| crystal | case | method | remark | result |
|---|---|---|---|---|
| CN adlayer on Si-terminated NbSi2(10-12) | 1.53 nm² cell | optB88-vdW//rev-vdW-DF2 | not checked against measurements; the surface itself rearranges; at best metastable in rev-vdW-DF2; may be far too high, as forms that rebuild the surface were set aside | average formation energy per adsorbate at a coverage of 13.0 nm⁻², relative to gas-phase CH4, NH3 and H2 2.44 eV |
| an adlayer of Cp on Si-terminated CoSi2(111) | 1.12 nm² cell | rev-vdW-DF2 | not checked against measurements; the surface itself rearranges; the thin slab's top layer has slid | ΔEf per adsorbate at 3.6 nm^-2 vs. CH4(g) and H2(g), mean 5.55 eV; ΔEf per adsorbate at 5.4 nm^-2 vs. CH4(g) and H2(g), mean 6.03 eV |
| atomic F adlayer on Al-terminated Al3Ta(110) | 1.4 nm² cell | r2SCAN+rVV10//rev-vdW-DF2 | not checked against measurements; the surface itself rearranges; may be far too high, as forms that rebuild the surface were set aside | adsorbate formation energy averaged over the layer, 15.1 nm⁻², with the chemical potential set by F2(g) -4.56 eV; adsorbate formation energy averaged over the layer, 18.6 nm⁻², with the chemical potential set by F2(g) -4.48 eV; adsorbate formation energy averaged over the layer, 20.1 nm⁻², with the chemical potential set by F2(g) -4.45 eV |
| EtCp adlayer on Al/Ni-terminated NiAl(110) | 0.94 nm² cell | r2SCAN+rVV10//rev-vdW-DF2 | not checked against measurements | ΔEf per adsorbate at 1.1 nm^-2 vs. CH4(g) and H2(g), mean 7.13 eV; ΔEf per adsorbate at 2.1 nm^-2 vs. CH4(g) and H2(g), mean 7.23 eV; ΔEf per adsorbate at 3.2 nm^-2 vs. CH4(g) and H2(g), mean 7.51 eV; ΔEf per adsorbate at 4.3 nm^-2 vs. CH4(g) and H2(g), mean 7.61 eV |
| atomic Cl adlayer on Co/Si-terminated CoSi(100) | 1.17 nm² cell | optB88-vdW//rev-vdW-DF2 | not checked against measurements; the surface itself rearranges | adsorbate formation energy averaged over the layer, 8.5 nm⁻², with the chemical potential set by Cl2(g) -1.73 eV; adsorbate formation energy averaged over the layer, 10.2 nm⁻², with the chemical potential set by Cl2(g) -1.54 eV; adsorbate formation energy averaged over the layer, 11.1 nm⁻², with the chemical potential set by Cl2(g) -1.42 eV; adsorbate formation energy averaged over the layer, 13.7 nm⁻², with the chemical potential set by Cl2(g) -1.12 eV |
| an adlayer of Cp on Si-terminated NiSi2(111) | 1.15 nm² cell | RPBE//rev-vdW-DF2 | not checked against measurements | ΔEf per adsorbate at 0.9 nm^-2 vs. CH4(g) and H2(g), mean 6.52 eV; ΔEf per adsorbate at 1.7 nm^-2 vs. CH4(g) and H2(g), mean 6.74 eV; ΔEf per adsorbate at 2.6 nm^-2 vs. CH4(g) and H2(g), mean 6.91 eV; ΔEf per adsorbate at 3.5 nm^-2 vs. CH4(g) and H2(g), mean 7.05 eV; ΔEf per adsorbate at 4.3 nm^-2 vs. CH4(g) and H2(g), mean 7.25 eV; ΔEf per adsorbate at 5.2 nm^-2 vs. CH4(g) and H2(g), mean 7.43 eV |
| atomic O adlayer on Si-terminated Mo3Si(110) | 1.35 nm² cell | optB88-vdW//rev-vdW-DF2 | not checked against measurements; the surface itself rearranges; lies above a mixture of thinner and denser layers in rev-vdW-DF2 | adsorbate formation energy averaged over the layer, 17.7 nm⁻², with the chemical potential set by O2(g) -3.08 eV |
| NH2 adlayer on the Al/Ir-terminated IrAl(110) surface | 1.02 nm² cell | optB88-vdW//rev-vdW-DF2 | not checked against measurements; lies above a mixture of thinner and denser layers in rev-vdW-DF2 | ΔEf per adsorbate at 9.8 nm^-2 vs. NH3(g) and H2(g), mean -0.26 eV |
| adsorbed NH2 on the (10-11) surface of ruthenium | 0.93 nm² cell | r2SCAN+rVV10//rev-vdW-DF2 | - | ΔEf per adsorbate at 15.1 nm^-2 vs. NH3(g) and H2(g), mean -0.06 eV |
| adlayer of atomic Mo on Mo/N-terminated β-Mo2N(001) | 1.08 nm² cell | r2SCAN+rVV10//rev-vdW-DF2 | not checked against measurements; lies above a mixture of thinner and denser layers in rev-vdW-DF2 | adsorbate formation energy averaged over the layer, 3.7 nm⁻², taking Mo(s) as the zero of energy for Mo 1.44 eV; adsorbate formation energy averaged over the layer, 5.6 nm⁻², taking Mo(s) as the zero of energy for Mo 1.21 eV; adsorbate formation energy averaged over the layer, 13.0 nm⁻², taking Mo(s) as the zero of energy for Mo 0.85 eV; adsorbate formation energy averaged over the layer, 16.7 nm⁻², taking Mo(s) as the zero of energy for Mo 0.62 eV |
| surface-bound CHC on the mixed Ru/Si-terminated (110) plane of RuSi with the CsCl crystal structure | 0.97 nm² cell | optB88-vdW//rev-vdW-DF2 | not checked against measurements; lies above a mixture of thinner and denser layers in rev-vdW-DF2 | ΔEf per adsorbate at 8.2 nm^-2 vs. CH4(g) and H2(g), mean 3.82 eV |
| an adlayer of TiCp on Si-terminated C54-TiSi2(111) | 1.36 nm² cell | RPBE//rev-vdW-DF2 | not checked against measurements; lies above a mixture of thinner and denser layers in rev-vdW-DF2 | integral formation energy per adsorbate at 3.7 nm⁻², Ti(s)/CH4(g)/H2(g) references 5.50 eV |
| adsorbed BH on the (110) surface of molybdenum | 1.12 nm² cell | optB88-vdW//rev-vdW-DF2 | - | ΔEf per adsorbate at 22.3 nm^-2 vs. BH3(g) and H2(g), mean -1.34 eV |
| an adlayer of atomic Cl on Si-terminated HfSi(210) (axes b < c < a) | 1.07 nm² cell | r2SCAN+rVV10//rev-vdW-DF2 | not checked against measurements | adsorbate formation energy averaged over the layer, 0.9 nm⁻², with the chemical potential set by Cl2(g) -2.79 eV; adsorbate formation energy averaged over the layer, 3.7 nm⁻², with the chemical potential set by Cl2(g) -2.70 eV; adsorbate formation energy averaged over the layer, 5.6 nm⁻², with the chemical potential set by Cl2(g) -2.52 eV; adsorbate formation energy averaged over the layer, 7.5 nm⁻², with the chemical potential set by Cl2(g) -2.41 eV |
| adsorbed C2H5 on the (111) surface of iridium | 1.03 nm² cell | r2SCAN+rVV10//rev-vdW-DF2 | a forced packing, past saturation | ΔEf per adsorbate at 9.7 nm^-2 vs. CH4(g) and H2(g), mean 1.98 eV |
| atomic N adlayer on Si-terminated tetragonal WSi2(112) | 1.24 nm² cell | RPBE//rev-vdW-DF2 | not checked against measurements; the surface itself rearranges; may be far too high, as forms that rebuild the surface were set aside | adsorbate formation energy averaged over the layer, 12.1 nm⁻², with the chemical potential set by N2(g) -0.21 eV; adsorbate formation energy averaged over the layer, 12.9 nm⁻², with the chemical potential set by N2(g) -0.16 eV |
| O(ad) layer on Sc/Si-terminated ScSi(010) (cell edges c < a < b) | 1.16 nm² cell | rev-vdW-DF2 | not checked against measurements; the surface itself rearranges; the program warned about an electronic state | adsorbate formation energy averaged over the layer, 14.6 nm⁻², with the chemical potential set by O2(g) -4.27 eV |
| atomic Al overlayer on CoAl(110) with both Al and Co exposed | 0.91 nm² cell | RPBE//rev-vdW-DF2 | not checked against measurements | adsorbate formation energy averaged over the layer, 1.1 nm⁻², taking Al(s) as the zero of energy for Al -0.34 eV; adsorbate formation energy averaged over the layer, 4.4 nm⁻², taking Al(s) as the zero of energy for Al -0.40 eV; adsorbate formation energy averaged over the layer, 6.6 nm⁻², taking Al(s) as the zero of energy for Al -0.42 eV; adsorbate formation energy averaged over the layer, 8.8 nm⁻², taking Al(s) as the zero of energy for Al -0.43 eV; adsorbate formation energy averaged over the layer, 11.0 nm⁻², taking Al(s) as the zero of energy for Al -0.45 eV; adsorbate formation energy averaged over the layer, 13.2 nm⁻², taking Al(s) as the zero of energy for Al -0.45 eV |
| an adlayer of CH on Si/Ti-terminated Ti5Si3(0001) | 1.44 nm² cell | r2SCAN+rVV10//rev-vdW-DF2 | not checked against measurements; run without spin, with rev-vdW-DF2's change with spin added; the program warned about an electronic state | ΔEf per adsorbate at 0.7 nm^-2 vs. CH4(g) and H2(g), mean 0.35 eV; ΔEf per adsorbate at 2.8 nm^-2 vs. CH4(g) and H2(g), mean 0.53 eV; ΔEf per adsorbate at 4.2 nm^-2 vs. CH4(g) and H2(g), mean 0.72 eV; ΔEf per adsorbate at 6.3 nm^-2 vs. CH4(g) and H2(g), mean 0.95 eV; ΔEf per adsorbate at 8.3 nm^-2 vs. CH4(g) and H2(g), mean 1.17 eV |
| an adlayer of atomic B on Rh(211) | 1.07 nm² cell | rev-vdW-DF2 | - | ΔEf per adsorbate at 0.9 nm^-2 vs. BH3(g) and H2(g), mean -2.14 eV |
| adsorbed SiCl on the (111) surface of nickel | 0.85 nm² cell | optB88-vdW//rev-vdW-DF2 | not checked against measurements; at best metastable in rev-vdW-DF2; a forced packing, past saturation | average formation energy per adsorbate at a coverage of 13.0 nm⁻², relative to gas-phase SiH4, HCl and H2 -0.87 eV |
| layer of O adatoms on the Si-terminated (10-11) surface of hexagonal MoSi2 | 1.07 nm² cell | rev-vdW-DF2 | not checked against measurements | adsorbate formation energy averaged over the layer, 0.9 nm⁻², with the chemical potential set by O2(g) -3.44 eV |
| atomic carbon on Ni-terminated delta-Ni2Si(100) (axes b < a < c) | 1.05 nm² cell | RPBE//rev-vdW-DF2 | not checked against measurements | ΔEf per adsorbate at 1.0 nm^-2 vs. CH4(g) and H2(g), mean 2.81 eV |
| an adlayer of CHC on Al-terminated Al3Ti(110) | 1.4 nm² cell | optB88-vdW//rev-vdW-DF2 | not checked against measurements | ΔEf per adsorbate at 0.7 nm^-2 vs. CH4(g) and H2(g), mean 2.88 eV |